First-principles data

optB88-vdW//r²SCAN+rVV10 run on non-crystalline SiO2 with 4.1 OH nm⁻², on which O-H* + MoOCl4 → O-MoOCl3* + HCl has taken place, reaction MoOCl3* + H2 → MoHOCl2* + HCl, 1.45 nm² periodic slab model (remark: not checked against measurements; one patch of a glass that a learned potential made; the slab has a lower form) finished: activation energy from the adsorbed state = 1.28 eV, transition-state level, with the zero of energy at the separated reactants = 1.25 eV, reaction energy from the separated reactants to the adsorbed products = 0.64 eV, reaction energy from the separated reactants to the separated products = 1.09 eV, desorption energy of the gaseous by-product = 0.45 eV